[r²SCAN] Sc5Zn4In (P4/mmm): G-modulus = 47.1 GPa, Young's modulus = 118 GPa, Poisson's coefficient ν = 0.26, D_calc = 5.19 g cm⁻³, bulk modulus = 80.5 GPa, universal anisotropy index (5G_V/GR + KV/KR − 6) = 1.5
[r2SCAN+rVV10] cesium aluminum thorium telluride CsAlThTe4 (No. 11): heat of formation = -1.2 eV/atom
[r2SCAN+rVV10] C4H10Cl4NbS2 (No. 4): average volume per atom = 14 Å³/atom
[r2SCAN+rVV10] rubidium potassium vanadium sulfide Rb2KVS4 (No. 59): nearest-neighbour V–S distance = 2.14 Å, nearest-neighbour K–S distance = 3.16 Å, nearest-neighbour Rb–S distance = 3.29 Å
[r2SCAN+U] CuO14Po2S2Yb2 (No. 2): magnetization M = 0.0 Bohr magnetons per atom
[r2SCAN + SOC] dibismuth triselenide (No. 12): magnitude of the valence-band spin splitting = 0.00 meV, valence-band spin-splitting strength αv = 0.00 eV Å, conduction band spin-splitting energy = 0.00 meV, linear spin-splitting coefficient of the conduction band = 0.00 eV Å
[r2SCAN+rVV10] C24H16Cu4N30 (No. 2): Js = 0.059 T
[r²SCAN] calcium nickel silicide Ca2Ni5Si4 (No. 69): R(450 nm) = 43 %, R(550 nm) = 44 %, R(633 nm) = 48 %, R(650 nm) = 50 %
[r2SCAN+rVV10] copper tin telluride Cu5Sn2Te7 (No. 5): 44 component of the elastic stiffness tensor in Voigt notation = 28.1 GPa, 55 component of the elastic stiffness tensor in Voigt notation = 19.0 GPa, 66 component of the elastic stiffness tensor in Voigt notation = 29.0 GPa, 15 component of the elastic stiffness tensor in Voigt notation = -7.6 GPa, 25 component of the elastic stiffness tensor in Voigt notation = 0.5 GPa, 35 component of the elastic stiffness tensor in Voigt notation = 6.4 GPa
[r²SCAN] Mg3TaRh4 intermetallic (No. 166): DOS at the Fermi level = 0.26 per eV per atom
[r²SCAN] Y2NiPt3Al2 intermetallic (No. 156): heat of formation = -1.1 eV/atom
[r2SCAN + SOC] AtCl4Cs5 (No. 87): magnitude of the valence-band spin splitting = 0.00 meV, valence-band spin-splitting strength αv = 0.00 eV Å, conduction band spin-splitting energy = 0.00 meV, linear spin-splitting coefficient of the conduction band = 0.00 eV Å
[r²SCAN] strontium ruthenium rhodium antimonide SrRuRhSb2 (No. 119): Fermi-level density of states g(EF) in the presence of SOC = 0.45 per eV per atom
[r²SCAN] ZrCu7Ga5 (Imm2): 11 component of the elastic stiffness tensor in Voigt notation = 210 GPa, 12 component of the elastic stiffness tensor in Voigt notation = 88.0 GPa, 13 component of the elastic stiffness tensor in Voigt notation = 89.3 GPa, 22 component of the elastic stiffness tensor in Voigt notation = 277 GPa, 23 component of the elastic stiffness tensor in Voigt notation = 72.6 GPa, 33 component of the elastic stiffness tensor in Voigt notation = 252 GPa
[r2SCAN+rVV10] francium holmium cadmium selenide FrHoCdSe3 (No. 63): conduction-band density-of-states effective mass = 0.25 m₀, effective density of states in the conduction band at room temperature = 3.2e+18 cm⁻³, energy separation between the two lowest conduction bands = 0.24 eV, effective mass (holes) = 0.79 m₀, hole DOS effective mass = 1.2 m₀, 300 K effective density of valence-band states NV = 3.4e+19 cm⁻³
[r²SCAN] Pd2Pt2Cu5 intermetallic (No. 2): Pd 4d electron count per atom (filled states) = 9.4, Pd 4d-band center vs. EF (occupied states) = -2.80 eV, Pt 5d electron count per atom (filled states) = 9.2, Pt 5d-band center vs. EF (occupied states) = -3.09 eV, Cu 3d electron count per atom (filled states) = 9.8, Cu 3d-band center vs. EF (occupied states) = -2.40 eV